DFT results

Q: What does SCAN give for In2GaAlAs4 [I-4] (on the lattice of In2GaAlP4)?
A: The computed E_gap is 1.4 eV.

Task: estimate the HSE06+D3 result for CO₂ [R3̄m, rhombohedral] (at 1.5 GPa).
Answer: computed E_gap 8.5 eV

Q: What does HSE06 give for ZnPdLaSi₂ [I4̄m2, tetragonal] (on the lattice of LaPdZnGe2)?
A: The computed E_gap is 0.0 eV.

Q: What does AM05 give for W₂Ti₃Si₂C₇ [R3m, rhombohedral]?
A: The computed E_gap is 0.0 eV.

Q: What does revM11 give for ZrMgN₂ [I4₁/amd, tetragonal] (-2% biaxial strain in the (001) plane)?
A: The computed E_gap is 6.8 eV.

Task: estimate the r2SCAN+D3(BJ) result for wurtzite BP [P63mc] (-3.6% uniaxial strain along [0001]).
Answer: computed E_gap 1.0 eV
Experiment gives unstrained BP (F-43m) a band gap of 2.1 eV.

Task: estimate the HSEsol result for Nb₃ZrC₄ [Pmmm, orthorhombic].
Answer: computed E_gap 0.0 eV

Task: estimate the HSE06 result for ZnAg₂SiSe₂S₂ [C2, monoclinic].
Answer: computed E_gap 2.3 eV

Q: What does OFR2 give for Ga₂Pd₂Lu [I4/mmm, tetragonal] (on the lattice of LuPd2Si2)?
A: The computed E_gap is 0.0 eV.

Task: estimate the HISS result for BaCu2InS4 [I222].
Answer: computed E_gap 0.0 eV

Task: estimate the LDA result for WTaGe₂ [Pm, monoclinic].
Answer: computed E_gap 0.0 eV

Task: estimate the optB88-vdW result for F [P2₁/c, monoclinic].
Answer: computed E_gap 2.2 eV

Task: estimate the HSE06 result for PdZrSi [P6̄2m, hexagonal].
Answer: computed E_gap 0.0 eV

Q: What does PBE0 give for alpha-V₂O₅ (+0.5% biaxial strain in the (001) plane)?
A: The computed E_gap is 4.1 eV.
Experiment gives unstrained V2O5 (Pmmn) a band gap of 2.1 eV.

Q: What does PBEsol give for Hg₂Cd₂MgSe₅ [I4̄m2, tetragonal] (-3.6% uniaxial strain along [110], other dimensions held) (remark: doubtful: the gap is so narrow that the bands may be crossed or inverted)?
A: The computed E_gap is 0.1 eV.

Q: What does optB88-vdW give for ordered HgS₀.₈Se₀.₂ [R3m, rhombohedral]?
A: The computed E_gap is 0.0 eV.